{"compound": "Cu1 Mn2 Rh9", "space_group": "P4/mmm", "system": "V(Rh)^0 center (site 3 of 4), 48-atom supercell", "method": "PBEsol", "remark": "doubtful", "total magnetic moment per cell [μB]": 16.34}
{"compound": "F6 Mn2 Sr1", "space_group": "C2/m", "system": "Zn(Mn) center, substituted fraction x = 1/8", "method": "r2SCAN+rVV10", "remark": "not the ground state", "total magnetic moment per cell [μB]": 35, "max. atomic spin moment m_s [μB]": 4.371}
{"compound": "Mn1 Rh1 Sn1 Ti1", "space_group": "F-43m", "system": "V(Ti)^0 center, 32-atom supercell", "method": "PBEsol", "remark": "doubtful: the moment doesn't fit the electron count, so bands are partly filled on this k-mesh", "total magnetic moment per cell [μB]": 3.78, "max. atomic spin moment m_s [μB]": 1.522}
{"compound": "double perovskite Ba2YSbO6", "system": "Hf(Y) center, substituted fraction x = 1/4", "method": "r2SCAN", "remark": "doubtful", "total magnetic moment per cell [μB]": 0.555, "max. atomic spin moment m_s [μB]": 0.059}
{"compound": "Ruddlesden-Popper Ba2ZrO4", "system": "vanadium atom occupying a Zr lattice site, substituted fraction x = 1/5", "method": "OFR2", "total magnetic moment per cell [μB]": 1, "max. atomic spin moment m_s [μB]": 0.914}
{"compound": "Ga7AlP7As", "space_group": "Cm", "system": "neutral P vacancy (site 5 of 7), 32-atom cell", "method": "PBEsol", "remark": "doubtful", "total magnetic moment per cell [μB]": 0.106, "max. atomic spin moment m_s [μB]": 0.016}
{"compound": "Cr1 Na2 Sc1 Se4", "space_group": "P2/m", "system": "V(Na)^0 center (site 2 of 2), 32-atom supercell", "method": "r2SCAN", "remark": "doubtful: the moment doesn't fit the electron count, so bands are partly filled on this k-mesh", "total magnetic moment per cell [μB]": 11.44, "max. atomic spin moment m_s [μB]": 3.071}
{"compound": "F5 Pd1 Sr1", "space_group": "C2/c", "system": "Au(Pd) center, Au doping level: 25%", "method": "PBE0", "remark": "doubtful: a missing or small moment may come from starting with too little spin, or none", "total magnetic moment per cell [μB]": 1, "max. atomic spin moment m_s [μB]": 0.641}
{"compound": "At1 La1 Ni1 O6", "space_group": "P312", "system": "At(i)^0 center, 27-atom supercell", "method": "PBEsol+SOC", "total magnetic moment per cell [μB]": 0.981, "max. atomic spin moment m_s [μB]": 0.240, "maximum absolute local orbital moment [μB]": 0.038}
{"compound": "MgSiO3 ilmenite", "system": "Pt(Mg) center, substituted fraction x = 1/8", "method": "rev-vdW-DF2", "total magnetic moment per cell [μB]": 1.998, "max. atomic spin moment m_s [μB]": 1.302}
{"compound": "beta′-MoO3", "system": "Hf(Mo) center (site 2 of 2), substituted fraction x = 1/8", "method": "PBEsol", "remark": "doubtful: the moment doesn't fit the electron count, so bands are partly filled on this k-mesh", "total magnetic moment per cell [μB]": 1.333, "max. atomic spin moment m_s [μB]": 0.145}
{"compound": "cubic Y2O3", "space_group": "Ia-3", "system": "W(Y) center (site 2 of 2), substituted fraction x = 1/16", "method": "r2SCAN", "total magnetic moment per cell [μB]": 3}
{"compound": "Cs3 I6 La1", "space_group": "P4_2/m", "system": "Se(I) center (5-fold site), substituted fraction x = 1/24", "method": "LDA", "total magnetic moment per cell [μB]": 1, "max. atomic spin moment m_s [μB]": 0.798}
{"compound": "SiGe", "space_group": "P63mc", "system": "Mn substituting for Si (site 1 of 3), 1 in 18", "method": "AM05", "remark": "doubtful: the moment doesn't fit the electron count, so bands are partly filled on this k-mesh", "total magnetic moment per cell [μB]": 3.445, "max. atomic spin moment m_s [μB]": 3.352}
{"compound": "hexagonal perovskite Ba5Ta4O15", "system": "Cs(Ba) center (site 1 of 3), substituted fraction x = 1/5", "method": "BLYP", "remark": "doubtful: the moment doesn't fit the electron count, so bands are partly filled on this k-mesh", "total magnetic moment per cell [μB]": 0.570, "max. atomic spin moment m_s [μB]": 0.072}
{"compound": "Fe3 O4", "space_group": "Amm2", "system": "B(Fe) center (site 1 of 2), substituted fraction x = 1/18", "method": "HSE06", "total magnetic moment per cell [μB]": 5, "max. atomic spin moment m_s [μB]": 4.093}